1. amorphous form of InGaZnO4, In atom (bonded to 5 O and 1 H; to 6 O without the defect; 2.16 Å from the defect) at an O vacancy holding two H (charge +2; as one H on metal and a hydroxyl; the missing O was bonded to 3 In and 1 Zn; nearest metals Zn at 1.7 Å, In at 2.2 Å, In at 2.3 Å, In at 2.5 Å and Zn at 3.0 Å): HSE06 on r2SCAN geometries (remark: such values missed their lab check, which had only other elements; a learned potential made the glass) quadrupole coupling C_Q of ¹¹⁵In -209 MHz